Simulation summary

DFT (r2SCAN) gives Mo<sub>3</sub>TaS<sub>6</sub> [Pm, No. 6] a density ρ of 6.42 g cm⁻³, an energy relative to competing phases of 49 meV atom⁻¹, a cohesive energy of 5.18 eV per atom and a DOS at E<sub>F</sub> of 0.17 per eV per atom.

DFT (r2SCAN) predicts that InBe<sub>2</sub>Cu<sub>5</sub> [P4/mmm, No. 123] has a density ρ of 8.03 g cm⁻³, an energy relative to competing phases of 25 meV atom⁻¹, a cohesive energy of 3.73 eV per atom and a DOS at E<sub>F</sub> of 0.22 per eV per atom.

r2SCAN+rVV10 predicts that SnCs<sub>2</sub>Cl<sub>4</sub> [Aea2, No. 41] has a density ρ of 3.37 g cm⁻³, an energy relative to competing phases of 20 meV atom⁻¹ and a cohesive energy of 3.35 eV per atom.

DFT (r2SCAN) predicts that NbZr<sub>11</sub>Rb<sub>2</sub>Te<sub>8</sub> [Cmmm, No. 65] has a density ρ of 5.84 g cm⁻³, an energy relative to competing phases of -1 meV atom⁻¹, a cohesive energy of 4.89 eV per atom and a DOS at E<sub>F</sub> of 0.45 per eV per atom.

DFT (PBE) predicts that Mo<sub>2</sub>Y [Fd-3m, No. 227] has a density ρ of 7.82 g cm⁻³, an energy relative to competing phases of 108 meV atom⁻¹, a cohesive energy of 5.49 eV per atom and a DOS at E<sub>F</sub> of 1.05 per eV per atom.

r2SCAN+rVV10 predicts that perovskite-type InSc<sub>3</sub>B has a density ρ of 4.25 g cm⁻³, an energy relative to competing phases of 87 meV atom⁻¹, a cohesive energy of 4.81 eV per atom and a DOS at E<sub>F</sub> of 0.83 per eV per atom.

DFT (r2SCAN) gives WUO<sub>6</sub> [P4, No. 75] a density ρ of 6.88 g cm⁻³, an energy relative to competing phases of 31 meV atom⁻¹ and a cohesive energy of 6.55 eV per atom.

DFT (r2SCAN) predicts that Y<sub>3</sub>BPI [P3m1, No. 156] has a density ρ of 4.91 g cm⁻³, an energy relative to competing phases of 154 meV atom⁻¹, a cohesive energy of 4.92 eV per atom and a DOS at E<sub>F</sub> of 0.34 per eV per atom.

r2SCAN+rVV10 predicts that Ti2CO2 [P-3m1] has a density ρ of 4.30 g cm⁻³, an energy relative to competing phases of 154 meV atom⁻¹ and a cohesive energy of 6.94 eV per atom.

DFT (PBE) predicts that Au<sub>9</sub>Cu<sub>6</sub>Cs<sub>2</sub> [P4/mmm, No. 123] has a density ρ of 11.27 g cm⁻³, an energy relative to competing phases of 52 meV atom⁻¹, a cohesive energy of 3.03 eV per atom and a DOS at E<sub>F</sub> of 0.27 per eV per atom.

DFT (r2SCAN) gives K<sub>2</sub>ZrO<sub>4</sub> [C2/c, No. 15] a density ρ of 3.32 g cm⁻³ and a cohesive energy of 5.00 eV per atom.

DFT (r2SCAN) predicts that La<sub>2</sub>CaS<sub>3</sub>F<sub>2</sub> [P4/nmm, No. 129] has a density ρ of 4.64 g cm⁻³, an energy relative to competing phases of 25 meV atom⁻¹ and a cohesive energy of 5.76 eV per atom.

r2SCAN+rVV10 gives lanthanum copper oxyselenide [P4/nmm, No. 129] a density ρ of 6.92 g cm⁻³, an energy relative to competing phases of -48 meV atom⁻¹ and a cohesive energy of 5.72 eV per atom.

DFT (r2SCAN) gives PdMgLi [Pbam, No. 55] (no spin) a density ρ of 4.80 g cm⁻³, a cohesive energy of 2.94 eV per atom and a DOS at E<sub>F</sub> of 0.299 per eV per atom.

DFT (PBEsol) predicts that Ni<sub>5</sub>Pr<sub>4</sub>Ba [Cmcm, No. 63] has a density ρ of 7.00 g cm⁻³ and a DOS at E<sub>F</sub> of 0.99 per eV per atom.

DFT (PBE) predicts that WSi [P4/nmm] has a density ρ of 12.35 g cm⁻³, an energy relative to competing phases of -4 meV atom⁻¹, a cohesive energy of 6.73 eV per atom and a DOS at E<sub>F</sub> of 0.21 per eV per atom.

DFT (r2SCAN) gives AlBe<sub>4</sub>Fe [F-43m, No. 216] a density ρ of 3.63 g cm⁻³, an energy relative to competing phases of -48 meV atom⁻¹, a cohesive energy of 4.10 eV per atom and a DOS at E<sub>F</sub> of 0.26 per eV per atom.

DFT (r2SCAN) gives α-LiFeO2-type lithium indate a density ρ of 5.86 g cm⁻³, an energy relative to competing phases of -42 meV atom⁻¹ and a cohesive energy of 4.36 eV per atom.

Experimentally, TlOF (cubic, I213) has a density of 9.9 g/cm³. r2SCAN+rVV10 gives thallium(III) oxide fluoride [Pbcm, No. 57] a density ρ of 9.66 g cm⁻³, a cohesive energy of 3.44 eV per atom and a DOS at E<sub>F</sub> of 0.02 per eV per atom.

r2SCAN+rVV10 predicts that monoclinic aluminum orthoniobate [C2/m, No. 12] has a density ρ of 4.35 g cm⁻³, an energy relative to competing phases of 6 meV atom⁻¹ and a cohesive energy of 6.78 eV per atom.

DFT (r2SCAN) predicts that Al<sub>2</sub>PtLi [Fm-3m, No. 225] has a density ρ of 7.69 g cm⁻³, a cohesive energy of 4.50 eV per atom and a DOS at E<sub>F</sub> of 0.23 per eV per atom.

r2SCAN+rVV10 gives LuErCl<sub>6</sub> [C2/c, No. 15] a density ρ of 3.95 g cm⁻³ and an energy relative to competing phases of 7 meV atom⁻¹.

r2SCAN+rVV10 gives Sr2AlAsO6 [Fm-3m] a density ρ of 5.82 g cm⁻³, an energy relative to competing phases of 86 meV atom⁻¹ and a cohesive energy of 5.55 eV per atom.

DFT (r2SCAN) gives calcium magnesium dioxide [R-3m, No. 166] a density ρ of 3.48 g cm⁻³, an energy relative to competing phases of 93 meV atom⁻¹ and a cohesive energy of 5.37 eV per atom.